DFT results

amorphous phase of CaMgSi2O6, reaction Ca-O + NH3 → Ca-NH2 + H-O of one molecule with one Ca-O bond, at one 2.36 Å bond picked as typical, with the attacked Ca bonded to 6 O, and the leaving O to 1 Si, 1 Mg and 1 Ca at angles of 104° and 129° to the bond, in the product / r²SCAN+rVV10 (remark: a learned potential made the glass; other bonds change too; the attacked bond doesn't fully break) / r(Ca_attacked–O_leaving): 2.66 Å / distance of the molecule's nitrogen atom from the attacked calcium atom: 2.46 Å / interatomic distance between the reacting molecule's N and the migrating H: 3.07 Å / distance d(O–H) between the leaving and transferred atoms: 1.00 Å